We ran DFT (r2SCAN) on SnPbGeCSi8 [P1] and found that its mean C–neighbor distance (4 nearest neighbors) is 2.083 Å.